Calculated properties

bare W(110), O atom (in C6H15O3Si; bonded to C and Si) of reacted Si(OEt)4 (split into C6H15O3Si (on W) and C2H5O (on W)), coverage 0.88 per nm² by r2SCAN on r2SCAN+rVV10 geometries (remark: other products may be lower) → initial-state Bader charge of O (no core hole) -1.38 e, QTAIM charge of O in the presence of the core hole, including the hole's charge -0.81 e, change in adsorbate Bader electron population from the ground state to the core-hole state (overestimates electron transfer) 0.66